Calculated properties

| Compound | Symmetry | Method | Cohesive energy density (CED) from diffusion quantum Monte Carlo [eV/Å³] |
|---|---|---|---|
| LiBe₃BO₅ | Pmn2₁, no. 31 | derived from r2SCAN and from diffusion Monte Carlo on cohesion (with LDA's fixed nodes) | 0.865 |
| Be4SiN4 | Pmm2 | derived from r2SCAN and from diffusion Monte Carlo on cohesion (with LDA's fixed nodes) | 0.731 |